DFT results

crystal & symmetry & theory & result \\
\hline
tetragonal La$_5$Zn$_4$Sn & No. 123 & r²SCAN & field gradient Vzz (Sn) -14.4 ×10²¹ V/m²; field gradient's asymmetry (Sn) 0.00 \\
orthorhombic CaMg$_7$Ni$_5$ & No. 44 & r²SCAN & field gradient Vzz (Ca) 0.39 ×10²¹ V/m²; field gradient's asymmetry (Ca) 0.88; quadrupole coupling size (Ca) 0.389 MHz; highest NQR line (Ca) 0.076 MHz \\
orthorhombic PuWC$_2$ & No. 62 & r²SCAN & field gradient Vzz (W) 17.9 ×10²¹ V/m²; field gradient's asymmetry (W) 0.70 \\
orthorhombic Ag$_5$Se$_2$S & No. 44 & r²SCAN & field gradient Vzz (Se) -6.06 ×10²¹ V/m²; field gradient's asymmetry (Se) 0.14; field gradient Vzz (S) 2.73 ×10²¹ V/m²; field gradient's asymmetry (S) 0.99; quadrupole coupling size (S) 4.57 MHz; highest NQR line (S) 2.63 MHz \\
orthorhombic La$_3$Ni$_3$Zn & No. 63 & r²SCAN & field gradient Vzz (Zn) 8.60 ×10²¹ V/m²; field gradient's asymmetry (Zn) 0.51; quadrupole coupling size (Zn) 25.4 MHz; highest NQR line (Zn) 7.28 MHz \\
BaP$_{2}$RhTi & No. 119 & r²SCAN & field gradient Vzz (Ba) -8.85 ×10²¹ V/m²; field gradient's asymmetry (Ba) 0.00; quadrupole coupling size (Ba) 50.5 MHz; highest NQR line (Ba) 25.3 MHz; field gradient Vzz (Ti) 4.27 ×10²¹ V/m²; field gradient's asymmetry (Ti) 0.00 \\
tetragonal Ca$_4$SbAs$_2$ & No. 122 & r2SCAN+rVV10 & field gradient Vzz (Ca) -1.01 ×10²¹ V/m²; field gradient's asymmetry (Ca) 0.82; quadrupole coupling size (Ca) 0.996 MHz; highest NQR line (Ca) 0.198 MHz; field gradient Vzz (Sb) 6.37 ×10²¹ V/m²; field gradient's asymmetry (Sb) 0.00 \\
orthorhombic V$_4$Cr$_3$Ni & No. 47 & r²SCAN & field gradient Vzz (Ni) 2.42 ×10²¹ V/m²; field gradient's asymmetry (Ni) 0.35; quadrupole coupling size (Ni) 9.47 MHz; highest NQR line (Ni) 4.83 MHz \\
orthorhombic Fe$_3$Ni$_3$Ga$_2$ & No. 47 & r²SCAN & field gradient Vzz (Ga) -1.38 ×10²¹ V/m²; field gradient's asymmetry (Ga) 0.76; quadrupole coupling size (Ga) 5.70 MHz; highest NQR line (Ga) 3.11 MHz \\
cubic Ba$_2$PdTiO$_6$ & No. 225 & r²SCAN & field gradient Vzz (Ba) 0.00 ×10²¹ V/m²; field gradient Vzz (Pd) 0.00 ×10²¹ V/m²; field gradient Vzz (Ti) 0.00 ×10²¹ V/m²; field gradient Vzz (O) 13.6 ×10²¹ V/m²; field gradient's asymmetry (O) 0.00; quadrupole coupling size (O) 8.40 MHz \\
monoclinic Rb$_3$Np$_2$ZrSe$_6$ & No. 12 & r2SCAN+rVV10 & field gradient Vzz (Zr) 3.97 ×10²¹ V/m²; field gradient's asymmetry (Zr) 0.36; quadrupole coupling size (Zr) 16.9 MHz; highest NQR line (Zr) 4.94 MHz \\
orthorhombic Sr(H$_2$S)(SH)$_2$ & No. 26 & r2SCAN+rVV10 & field gradient Vzz (Sr) 2.80 ×10²¹ V/m²; field gradient's asymmetry (Sr) 0.83; quadrupole coupling size (Sr) 20.6 MHz; highest NQR line (Sr) 3.24 MHz \\
rhombohedral PuZnPO & No. 166 & r²SCAN & field gradient Vzz (O) -0.82 ×10²¹ V/m²; field gradient's asymmetry (O) 0.66; quadrupole coupling size (O) 0.510 MHz; highest NQR line (O) 0.143 MHz \\
Cs6Au2OBr2 & C2/m & r2SCAN+rVV10 & field gradient Vzz (O) -0.91 ×10²¹ V/m²; field gradient's asymmetry (O) 0.08; quadrupole coupling size (O) 0.565 MHz; highest NQR line (O) 0.169 MHz; field gradient Vzz (Br) 1.25 ×10²¹ V/m²; field gradient's asymmetry (Br) 0.33 \\
tetragonal Pd$_5$Cu$_2$Sn & No. 139 & r²SCAN & field gradient Vzz (Cu) 1.68 ×10²¹ V/m²; field gradient's asymmetry (Cu) 0.55; quadrupole coupling size (Cu) 8.95 MHz; highest NQR line (Cu) 4.69 MHz; field gradient Vzz (Sn) -1.16 ×10²¹ V/m²; field gradient's asymmetry (Sn) 0.00 \\
monoclinic MgIn$_3$Ga$_4$ & No. 12 & r²SCAN & field gradient Vzz (Mg) 1.34 ×10²¹ V/m²; field gradient's asymmetry (Mg) 0.23; quadrupole coupling size (Mg) 6.44 MHz; highest NQR line (Mg) 1.91 MHz \\